Computed values

aluminium (Al) (No. 225), (111) facet, 11.5 Å film / rSCAN / γ_surf: 0.9 J m-2; vs observed: Al (fcc, Fm-3m): mean surface energy 1.1 J/m²
ScInAlN₃ (No. 156) / DFT (PBEsol) / polycrystalline shear modulus in the Voigt-Reuss-Hill approximation: 127.4 GPa / Hill-averaged Young's modulus: 318.6 GPa / elastic constant C11: 406.8 GPa / elastic constant C12: 133.8 GPa / elastic constant C13: 98.98 GPa
(101̄0) TaW₂ surface (No. 164), 11.8 Å film / DFT (PBEsol) (remark: doubtful: it includes the strain energy of another functional's geometry) / γ_surf: 3.6 J m-2
Al2InGaN3As (Amm2) / PET-OMat-S (machine-learned potential) / formation energy referenced to the Amm2 phases of In₃GaN₃As and Al₃GaN₃As: -66.09 meV atom⁻¹
osmium(IV) sulfide (OsS₂) (No. 58), (100) facet, 13.5 Å film / DFT-LDA (remark: doubtful: it includes the strain energy of another functional's geometry) / γ_surf: 2.5 J m-2
Li₂TaNbO₆ (No. 146), neutral O vacancy defect (site 2 of 2), 40-atom cell / HSE06@PBE / calculated largest energy gap near the Fermi level: 4.088 eV / calculated E_gap (HOMO-LUMO): 1.155 eV
Ba6SiGeO10 (I-42m) / SevenNet-0 (machine-learned potential) / highest Gamma-point phonon wavenumber of the calculated cell: 835.8 1/cm
wurtzite AlP (P63mc), (11-20) surface, 7.7 Å film / DFT (PBEsol) / VBM depth below vacuum: 5.9 eV
W₆Re (No. 2), substitutional Mo on the Re site, 1 in 4 / DFT-LDA (remark: doubtful: it includes the strain energy of another functional's geometry) / substitution energy E_sub: -0.3 eV
ordered Ga₀.₅Al₀.₅As (No. 156) / GLLB-SC / calculated direct gap E_g,dir: 1.335 eV
(112̄0) Mo₃CrN₄ surface (No. 187), 7.0 Å film / r2SCAN meta-GGA (remark: doubtful) / γ_surf: 2.5 J m-2
cesium sodium yttrium fluoride (Cs₂NaYF₆) (No. 225) / HSE06@PBE / calculated largest energy gap near the Fermi level: 9.008 eV / calculated E_gap (HOMO-LUMO): 9.008 eV
KO4I (I41/a), neutral Cu interstitial, 24-atom cell, from the pure elements / PET-OMat-S+D3(BJ) (machine-learned potential) / E_f: -0.2 eV
copper monoxide (CuO) (No. 131), (101) facet, 7.7 Å film / rev-vdW-DF2 / work function: 5.6 eV; vs observed: CuO (C2/c): work function 5.34 eV (photoelectric threshold of semiconductor, surface possibly not fully clean)
ordered Ba₀.₂Sr₀.₈ (No. 166), neutral Sr vacancy defect (next to 12 Sr), 35-atom cell, Sr-rich / LAK (remark: doubtful: it includes the strain energy of another functional's geometry) / E_f: 1.1 eV
(001) MnP-type palladium monogermanide surface (No. 62), 6.3 Å film / r2SCAN meta-GGA / N(E) within ~0.2 eV of E_F: 0.493 states/eV per atom